Calculated properties

Formula & Space group & System & Theory & Result \\
\hline
YGeS & I4/mmm & In substituting for Ge, 1 in 10 & DFT-PBEsol & electronic DOS in a window of about ±0.4 eV centered on the Fermi energy 0.374 states/eV per atom \\
Al₄AgTi₅ & P4/mmm, #123 & neutral vacant Al site (VAl) (site 1 of 2), supercell size: 40 atoms, reference: pure elements & MACE-MPA-0 (machine-learned potential) & E_f 2.77 eV \\